{"formula": "tetragonal TiVPt₂", "sg": "P4/mmm", "xc": "DFT (r2SCAN)", "maximum integrated spin magnetization within an atomic sphere [μ_B]": 1.80}